Simulation summary

Calculations on monoclinic Mg$_2$Cd$_4$Se$_5$Te (Cm, No. 8) with BLYP+D3(BJ) yield a reciprocal of the direction-averaged inverse hole effective mass of 0.354 m₀.
With r2SCAN meta-GGA, we obtain for cubic IrCsRb$_2$O$_6$ (Fm-3m, No. 225) (remark: doubtful) a reciprocal of the direction-averaged inverse hole effective mass of 7.645 m₀.
Calculations on monoclinic SnLi$_2$MgSSe$_3$ (Cm, No. 8) with DFT (PBEsol) (remark: doubtful) yield a reciprocal of the direction-averaged inverse hole effective mass of 0.564 m₀.
With r2SCAN meta-GGA, we obtain for triclinic Cd$_3$ZnSb$_8$ (P1, No. 1) a reciprocal of the direction-averaged inverse hole effective mass of 0.384 m₀, an ω$_{max}$(Γ) of the simulation cell of 190.9 cm-1 and an excess enthalpy over a mechanical mixture of Pna21 ZnSb$_2$ and Pna21 CdSb$_2$ of 5.536 meV per atom.
With TASK, we obtain for HgCu2SiS2Se2 (Fmm2) a reciprocal of the direction-averaged inverse hole effective mass of 0.454 m₀.
With r2SCAN meta-GGA, we obtain for orthorhombic CdSr$_2$Se$_3$ (Immm, No. 71) a reciprocal of the direction-averaged inverse hole effective mass of 0.510 m₀.
Calculations on InAlWO6 (P-31c) with DFT-LDA yield a reciprocal of the direction-averaged inverse hole effective mass of 1.730 m₀.
Calculations on trigonal Zn$_2$MgS$_2$Te (P3m1, No. 156) with DFT-LDA yield a reciprocal of the direction-averaged inverse hole effective mass of 0.250 m₀.
Calculations on orthorhombic SnPbMg$_2$Te$_4$ (Pmm2, No. 25) with r²SCAN+rVV10 yield a reciprocal of the direction-averaged inverse hole effective mass of 0.224 m₀.
Calculations on MgCd3Se3S (R3m) with LMBJ yield a reciprocal of the direction-averaged inverse hole effective mass of 0.610 m₀.
With rSCAN, we obtain for half-Heusler PtHfGe (F-43m, No. 216) a reciprocal of the direction-averaged inverse hole effective mass of 0.314 m₀.
Calculations on cubic Cs$_3$OI (Pm-3m, No. 221) with DFT (PBEsol) yield a reciprocal of the direction-averaged inverse hole effective mass of 0.864 m₀, a G$_{Hill}$ of 9.45 GPa, a VRH-averaged elastic modulus E of 23.87 GPa, an elastic stiffness constant C$_{11}$ of 33.97 GPa and an elastic stiffness constant C$_{12}$ of 8.23 GPa.